compound & symmetry & case & theory & remark & result \\
\hline
hydrolysis of the Si-N bond of Si(NH₂)₂-NH in ring Si(NH₂)₂NH(SiH₂NH)₃, a cluster model of silicon nitride, in water & - & associative pathway in pure water, 3 extra explicit H2O & LC-ωPBE-D3(BJ)/SMD//B3LYP-D4 & this method missed its lab check & ΔG_TS4 relative to the sum of the isolated reactants (Si-N scission, T = 25 °C) 28.9 kJ/mol; ΔG of the product complex vs. separated reactants (25 °C) -39.9 kJ/mol \\
MgO & Fm-3m & Na on Mg's site next to Ti on Mg's site, charge +1 & r²SCAN & such values missed their lab check, which had only other elements & Mg 2p binding-energy shift from the defect-free crystal in the initial-state approximation (average of 2 atoms 2.6 Å from the defect center) 0.53 eV; Mg 2p binding-energy shift from the defect-free crystal in the initial-state approximation (average of 3 atoms 3.9 Å from the defect center) 0.19 eV; Mg 2p E_B(defective) − E_B(pristine) in the initial-state picture for an atom 4.4 Å from the defect centre 0.19 eV \\
TiO₂ (anatase, (101) surface, no adsorbates) & - & ordered monolayer of the thiol C6HF5S (R-SH → RS* + H*, R = pentafluorophenyl, H* on a surface anion), areal density 3.45 nm⁻², 2-molecule supercell & BEEF-vdW on rev-vdW-DF2 geometries & not checked against measurements & energy of reaction per attached molecule starting from the unfunctionalised substrate and the gas (negative if downhill) -0.56 eV \\
amorphous InGaZn₄O₇ with an amorphous Al₂O₃ overlayer & - & O vacancy with added N (charge 0; spin moment 1 μB; 2.2 Å into the amorphous InGaZn4O7 from the interface; nearest its centre are N at 0.0 Å, Zn at 1.9 Å and Zn at 1.9 Å) in a stack & PBEsol on HSE06 geometries & atoms' shifts narrowly missed their lab check; one small model of the interface & defect-induced initial-state Zn 2p binding-energy shift for one atom 1.9 Å from the defect center (lower-valued of 2 site types at that distance) 0.10 eV; initial-state Zn 2p BE shift due to the defect for the atom with the higher of 2 distinct values 1.9 Å from its center 0.33 eV; Zn 2p ΔBE due to the defect (initial state, single atom, r = 2.0 Å from the defect centre) 0.08 eV; Zn 2p ΔBE due to the defect (initial state, single atom, r = 2.2 Å from the defect centre) 0.64 eV; O 1s ΔBE due to the defect (initial state, single atom, r = 2.7 Å from the defect centre) 0.16 eV; O 1s ΔBE due to the defect (initial state, single atom, r = 2.9 Å from the defect centre) 0.19 eV \\